crystal & space group & method & remark & formation energy per atom [eV per atom] \\
\hline
CaLaAuCu & P3m1, trigonal & HSE06 hybrid DFT & - & -0.36 \\
BeTlAlSe4 & I-4, tetragonal & DFT-LDA & - & -0.57 \\
Al3P2Sb & P-4m2, tetragonal & PET-MAD-S 1.6+D3(BJ) (machine-learned potential) & - & -0.50 \\
CuCdInS3 & Cm, monoclinic & HSE06 hybrid DFT & - & -0.67 \\
ordered Sc0.5Al0.5N & Cmmm, orthorhombic & DFT-LDA & - & -1.81 \\
LuSc3S4F4 & I4mm, tetragonal & HSE06 hybrid DFT & - & -2.96 \\
As2CuO4 & P4/ncc, tetragonal & HSE06 hybrid DFT & not the ground state & -0.99 \\
Ni3In2Sn & P6/mmm, hexagonal & HSE06 hybrid DFT & doubtful: it includes the strain energy of another functional's geometry & -0.25 \\
Fe8B3C & P422, tetragonal & GGA-PBEsol & - & -0.23 \\
CuAl4GaO8 & R3m, rhombohedral & DFT-LDA & - & -2.75 \\
Pb6ZnSe7 & I4/mmm, tetragonal & GGA-PBEsol & - & -0.48 \\
MnFe2Pt & R-3m & HSE06 hybrid DFT & not the ground state & -0.10 \\
MnCo5Pd2 & I4/mmm & AM05 & doubtful: it includes the strain energy of another functional's geometry & 0.11 \\
Ag3InGa2Te6 & C2, monoclinic & optB88-vdW & - & -0.30 \\
Zr8Fe3Ni & P422, tetragonal & r2SCAN meta-GGA & - & -0.04 \\
ZnGa4As4S & R3m, rhombohedral & GGA-PBEsol & - & -0.40 \\
RbCdAs & P4/nmm, tetragonal & PBEsol+D3 & doubtful: it includes the strain energy of another functional's geometry & -0.40 \\
Cu7P & Fm-3m, cubic & GGA-PBEsol & - & 0.00 \\
Sc3ZrTi2Co6 & Cmmm & PET-OMat-S (machine-learned potential) & - & -0.37 \\
Mg3ZnSeTe3 & Cm, monoclinic & DFT-LDA & doubtful: it includes the strain energy of another functional's geometry & -0.78 \\
Ge3Sn2S5Se5 & P3m1, trigonal & rVV10 & - & -0.23 \\
ordered Ba0.25Ca0.75Te & P4/mmm, tetragonal & r2SCAN+D4 & - & -1.92 \\
ordered Ga0.4Al0.6N & Imm2, orthorhombic & r2SCAN+rVV10 & doubtful: it includes the strain energy of another functional's geometry & -1.32 \\
NiAlAs & F-43m, cubic & HSE06 hybrid DFT & - & -0.53 \\
Cu2GeO2 & C2/c, monoclinic & WC & doubtful: it includes the strain energy of another functional's geometry & -0.72 \\
In2S2Se & I4_1md, tetragonal & PET-OMAD-S (machine-learned potential) & - & -0.50 \\
KIn2TaSe4 & I-42m, tetragonal & DFT-LDA & - & -0.70 \\
SrBiS2Cl & C2/m & GGA-PBEsol & - & -1.36 \\
Ba2InSbO6 & Fm-3m & OFR2 & - & -2.28 \\
Cs2HOCl & P2_1/m, monoclinic & r2SCAN meta-GGA & - & -1.74 \\
Pb3Si5 & Pmm2, orthorhombic & optB88-vdW & - & 0.34 \\
MgZrTa & Cmme, orthorhombic & PET-OMAD-S (machine-learned potential) & - & 0.04 \\